Calculations on Ru3Pt2 (space group I4/mmm) with GGA-PBE yield a mass density of 15.91 g/cm^3, an avg. NN distance r_NN of 2.695 Å, a lattice parameter along the a axis of 2.718 Å, a lattice parameter c of 19.59 Å and an average nearest-neighbor distance at the 12-coordinate Ru site of 2.707 Å.
With GGA-PBEsol, we obtain for Co3IrGeSi3 (space group Pm) a mass density of 8.861 g/cm^3, an avg. NN distance r_NN of 2.300 Å, a lattice parameter along the a axis of 5.388 Å, a b of 2.998 Å, a lattice parameter c of 6.102 Å and a lattice parameter β (conventional cell) of 90.57 deg.
Experimentally, ZnSiO3 (amorphous) has a density of 3.86 g/cm³ (glass). Calculations on ZnSiO3 (space group Imm2) (started as Cm) with GGA-PBEsol yield a mass density of 5.335 g/cm^3, an avg. NN distance r_NN of 1.836 Å, a lattice parameter along the a axis of 2.759 Å, a b of 10.86 Å, a lattice parameter c of 5.881 Å and a shortest Zn–X distance (X any atom) of 1.982 Å.
Calculations on In3AlN2As2 (space group C2) with r²SCAN yield a mass density of 5.853 g/cm^3, an avg. NN distance r_NN of 2.159 Å, a lattice parameter along the a axis of 11.63 Å, a b of 5.512 Å, a lattice parameter c of 5.374 Å and a lattice parameter β (conventional cell) of 115.2 deg.
With GGA-PBE, we obtain for Al2PtTa (space group I4/mmm) a mass density of 11.20 g/cm^3, an avg. NN distance r_NN of 2.815 Å, a lattice parameter along the a axis of 4.022 Å, a lattice parameter c of 7.878 Å and an average nearest-neighbor distance at the 12-coordinate Pt site of 2.825 Å.
Calculations on B2 RuZr (space group Pm-3m) (+1.2% equibiaxial strain in (001)) with GGA-PBEsol yield a mass density of 9.310 g/cm^3, an avg. NN distance r_NN of 2.814 Å, a shortest center-to-vertex distance in the Ru coordination polyhedron of 2.814 Å, a largest Ru–ligand distance in the first coordination shell of 2.814 Å and an ε_zz (z normal to the (001) plane) of -0.787 %.
With rev-vdW-DF2, we obtain for Pb3C2Ge (space group P3m1) a mass density of 8.664 g/cm^3, an avg. NN distance r_NN of 2.399 Å, a lattice parameter along the a axis of 3.710 Å, a lattice parameter c of 23.10 Å and an average distance from the Pb site to its first coordination shell of 2.301 Å.
Calculations on AlCu2Ag (space group R3m) with GGA-PBEsol yield a mass density of 7.885 g/cm^3, an avg. NN distance r_NN of 2.570 Å, a lattice parameter along the a axis of 2.748 Å, a lattice parameter c of 25.30 Å and an average nearest-neighbor distance at the 12-coordinate Ag site of 2.749 Å.